With PBEsol, we obtain for a single Ir adatom at an A step (with a square microfacet), with Ag in every second site of its edge, of Ir(111) (remark: the same calculation in r2SCAN+rVV10 missed its lab check on barriers; the adatom is metastable, as it's lower once it enters or rearranges the surface; the added element's arrangement is assumed) a terrace hopping barrier, upper terrace of 0.633 eV, an activation energy for adatom hopping along the foot of the step of 1.317 eV, a step-descent barrier by hopping, from the upper step edge of 1.509 eV, an ESB for a descending hop (descent transition state relative to terrace transition state) of 0.705 eV, a push-out barrier for step descent, from the upper edge of 0.548 eV and a ΔEES for the exchange mechanism, ETS(descent) − ETS(terrace) of -0.255 eV.